First-principles data

According to HSE06 hybrid DFT, In2 O5 Sn1 (Pnma, orthorhombic) has a calculated smallest direct gap of 2.71 eV, a calculated band gap including spin-orbit coupling of 2.56 eV, a ρ of 7.11 g/cm^3 and an energy above the lowest-energy combination of other phases of 84 meV atom⁻¹. At the r2SCAN+rVV10 level, Co1 Nd1 Si1 (I41md, tetragonal) shows an equilibrium crystal shape (ECS) elongation of 1.05, a flatness of the equilibrium crystal habit of 1, a surface area fraction of the dominant form on the equilibrium crystal shape of 33 %, a weighted surface energy of the Wulff shape of 1.55 J/m², a ΔE_f (5 nm particle) of -0.281 eV per atom and a sphericity of the equilibrium crystal shape of 0.96. At the HSE06 hybrid DFT level, F1 K1 O1 Pb1 (F-43m, cubic) shows a calculated smallest direct gap of 3.86 eV. At the r2SCAN meta-GGA level, a (010)-oriented Ac1 Rh1 Si3 surface (C2/m, monoclinic) shows a surface formation energy of 1.1 J/m². At the r2SCAN+rVV10 level, the (102) surface of MgSnP2 (I-42d) shows a surface formation energy of 0.9 J/m². According to r2SCAN meta-GGA, CuGaAl (F-43m) has a ρ of 5.69 g/cm^3, an energy above the lowest-energy combination of other phases of -9 meV atom⁻¹, a cohesive energy per atom of 3.61 eV per atom and a DOS at E_F of 0.25 per eV per atom. According to r2SCAN meta-GGA, Al8 Mn5 (I-43m, cubic) has a magnetic moment per atom of 0.0 μB/atom. At the r2SCAN meta-GGA level, As1 Pd1 Se1 (P213, cubic) shows an E_f of -0.4 eV per atom. At the r2SCAN meta-GGA level, the (111) surface of PdPtIn2 (P4/mmm) shows a vacuum work function of 4.5 eV. According to r2SCAN meta-GGA, Te1 Th1 Zr2 (P42/n, tetragonal) has a calculated bandgap of 0.0 eV. At the HSE06 hybrid DFT level, SnSi9 (I-4) shows a calculated bandgap of 1.1 eV. According to r2SCAN meta-GGA, Al2 Ga1 Nb1 (I-4m2, tetragonal) has a shear modulus of 110 GPa and a tensile modulus of 261 GPa. According to r2SCAN meta-GGA, Ge3 Pd2 Pt1 (Pnma, orthorhombic) has an E_f of -0.4 eV per atom. According to r2SCAN meta-GGA, Rb6Ta5V5O28 (Cm) has a ρ of 5.66 g/cm^3, an energy above the lowest-energy combination of other phases of 20 meV atom⁻¹ and a cohesive energy per atom of 6.09 eV per atom. At the r2SCAN meta-GGA level, TiNbO3(PO4) (P1) shows an E_f of -2.8 eV per atom. At the r2SCAN+U level, Cu16 Gd7 Mn1 O32 (P2, monoclinic) shows a ρ of 7.26 g/cm^3 and an energy above the lowest-energy combination of other phases of 35 meV atom⁻¹. According to r2SCAN+rVV10, Al1 Cs1 N5 Si2 Ta1 (P3, trigonal) has a volume of 18 Å3/atom. According to r2SCAN+rVV10, the (101) surface of As4Se3S3 (Cm) has a surface formation energy of 0.2 J/m². At the r2SCAN meta-GGA level, N1 Th2 (R-3m, rhombohedral) shows a volume of 24 Å3/atom. According to r2SCAN meta-GGA, Cu2 N1 Ni1 (P4/mmm, tetragonal) has an E_f of 0.3 eV per atom. At the r2SCAN meta-GGA level, a dilute Cu impurity in C2 Ti1 W1 (P63/mmc, hexagonal) shows a ΔH_sol(Cu) of 3.49 eV, a solution energy of Cu at the solubility limit of 3.49 eV, a relaxation volume of the Cu solute of -0.1 Å3 and a solution enthalpy difference (at saturation minus from the element) of 0.00 eV. According to r2SCAN meta-GGA, CuMo2N3 (P-6m2) has a shear modulus of 96 GPa and a tensile modulus of 259 GPa. As measured, Ga2O3 (β, C2/m) has a density of 5.95 g/cm³. As measured, Ga2O3 (β, monoclinic, C2/m) has a cohesive energy of 4.9031 eV per atom (0 K). At the r2SCAN meta-GGA level, monoclinic gallium oxide (spin polarization neglected) shows a ρ of 5.93 g/cm^3 and a cohesive energy per atom of 4.93 eV per atom. According to r2SCAN meta-GGA, Ru3Nb5O16 (Cmm2) has an E_f of -2.3 eV per atom. At the r2SCAN meta-GGA level, Ge1 Ni4 Y1 (Cmmm, orthorhombic) shows a bulk elastic modulus of 162 GPa. According to r2SCAN+rVV10, Ag1 Au7 Be4 O16 (C2/m, monoclinic) has an E_f of -1.0 eV per atom. At the r2SCAN+rVV10 level, Mo1 S3 Se3 W2 (Cmc21, orthorhombic) shows an E_f of -0.8 eV per atom. According to DFT-LDA, a (100)-oriented Pd2 Sc1 Sn2 Ti1 surface (P-4m2, tetragonal) has a surface formation energy of 1.7 J/m². At the r2SCAN meta-GGA level, LiCdAlP2 (I212121) shows a magnetic moment per atom of 0.0 μB/atom. According to r2SCAN meta-GGA, Cs1 N5 Zr4 (R-3m, rhombohedral) has a shear modulus of 90 GPa and a tensile modulus of 229 GPa. At the r2SCAN meta-GGA level, Zr3O4 (I-4m2) shows a magnetic moment per atom of 0.0 μB/atom. According to r2SCAN meta-GGA, Pd1 Te10 Ti5 (Cm, monoclinic) has an E_f of -0.8 eV per atom.